Simulation summary

Compound  Case  Functional  Remark  Result
TaCl5 adsorbed on bare Pt(111)  coverage 0.94 per nm², intact  r2SCAN+rVV10  -  shortest bond from adsorbate Ta to surface Pt 2.52 Å; shortest bond from adsorbate Cl to surface Pt 2.40 Å; largest Ta-Cl bond length change upon adsorption 0.270 Å
m-hafnium oxide  interstitial C (C_i), defect charge q = 0, n_def = 1 × 10^20 cm^-3, orientation-averaged  r2SCAN + T-matrix and Boltzmann transport  this method missed its lab check; the host's anharmonic force constants fit less well than usual; its structure depends on the supercell's size  phonon thermal conductivity at 200 K 17.2 W/(m K); phonon thermal conductivity at 400 K 8.61 W/(m K); phonon thermal conductivity at 600 K 5.94 W/(m K)